When Pb8Mg2TeS5Se4 (space group Amm2, no. 38) is calculated with HSE06, the calculated electronic band gap is 1.05 eV.
When neutral V_Ag (site 2 of 2) in AgS2 (space group Cc, no. 9) (supercell size: 36 atoms, chemical potential limit: S-rich) is calculated with r²SCAN+D4, the formation enthalpy is 0.90 eV.
We ran vdW-DF-C09 on Sb substituting for Si (site 4 of 4) in Hf2PdNiSi4 (space group Pm) (1 in 16) (remark: doubtful: it includes the strain energy of another functional's geometry) and found that its substitution energy is 0.72 eV.
When the (100) surface plane of CrSnO4 (space group I-4m2, no. 119) (7.6 Å thick layer) is calculated with HSE06, the highest spin magnetic moment among all atomic sites is 1.818 μB.